{"compound": "tetragonal Ti₃NbN₄ (110)", "space_group": "P4/mmm", "system": "6.5 Å film", "method": "DFT (PBE)", "nearest-neighbor distance averaged over all atoms [angstrom]": 2.062, "z_max − z_min of the slab's atomic positions [angstrom]": 4.638, "minimum nearest-neighbour distance [angstrom]": 1.989}
{"compound": "γ-copper(I) iodide (110)", "space_group": "F4̄3m", "system": "8.4 Å film", "method": "DFT (PBEsol)", "nearest-neighbor distance averaged over all atoms [angstrom]": 2.530, "z_max − z_min of the slab's atomic positions [angstrom]": 6.700, "minimum nearest-neighbour distance [angstrom]": 2.516}
{"compound": "CoPd", "space_group": "P-3m1", "system": "(10-10) surface, 4.5 Å film", "method": "DFT-LDA", "nearest-neighbor distance averaged over all atoms [angstrom]": 2.415, "z_max − z_min of the slab's atomic positions [angstrom]": 2.954, "minimum nearest-neighbour distance [angstrom]": 2.330}
{"compound": "cubic AuGa₂ (110)", "space_group": "Fm3̄m", "system": "6.6 Å film", "method": "DFT (PBE)", "nearest-neighbor distance averaged over all atoms [angstrom]": 2.684, "z_max − z_min of the slab's atomic positions [angstrom]": 4.577, "minimum nearest-neighbour distance [angstrom]": 2.666}
{"compound": "trigonal RuCo₂ (0001)", "space_group": "P3̄m1", "system": "12.2 Å film", "method": "DFT (PBEsol)", "remark": "not the ground state", "nearest-neighbor distance averaged over all atoms [angstrom]": 2.473, "z_max − z_min of the slab's atomic positions [angstrom]": 10.18, "minimum nearest-neighbour distance [angstrom]": 2.418}
{"compound": "hexagonal Sc₂In (112̄0)", "space_group": "P6₃/mmc", "system": "5.0 Å film", "method": "DFT (PBEsol)", "nearest-neighbor distance averaged over all atoms [angstrom]": 2.989, "z_max − z_min of the slab's atomic positions [angstrom]": 3.062, "minimum nearest-neighbour distance [angstrom]": 2.956}
{"compound": "orthorhombic barium chloride (010)", "system": "4.7 Å film", "method": "DFT (PBE)", "nearest-neighbor distance averaged over all atoms [angstrom]": 3.064, "z_max − z_min of the slab's atomic positions [angstrom]": 2.937, "minimum nearest-neighbour distance [angstrom]": 3.064}
{"compound": "Heusler MnNi₂Ge (110)", "system": "4.0 Å film", "method": "DFT (PBEsol)", "nearest-neighbor distance averaged over all atoms [angstrom]": 2.425, "z_max − z_min of the slab's atomic positions [angstrom]": 2.468, "minimum nearest-neighbour distance [angstrom]": 2.416}